Computed values

Formula & Symmetry & System & Theory & Remark & ⁹¹Zr anisotropic hyperfine coupling constant b (A∥ = a + 2b) [MHz] \\
\hline
monoclinic ZrO$_{2}$ & No. 14 & Ag substitutional on Zr (Ag$_{Zr}$), charge +2, spin 1/2, about C1 symmetry, nucleus: Zr with 7 O at 2.03 to 2.28 Å, 2.17 Å from the atom with the most spin & hybrid DFT (HSE06) & a lower, rearranged state exists; the isotropic part lacks core polarization & -0.44 \\
HfZrO$_{4}$ (hafnium zirconium oxide) & No. 7 & W substitutional on Hf complexed with a La substitutional on Hf (W$_{Hf}$–La$_{Hf}$), polar orthorhombic phase, Hf and Zr in alternate (001) planes, charge -2, spin 3/2, about C1 symmetry, nucleus: Zr with 7 O at 2.08 to 2.22 Å, 3.43 Å from the atom with the most spin & DD-PBE0 on HSE06 geometries & hardly checked against measurements for such a metal; the isotropic part lacks core polarization & -0.36 \\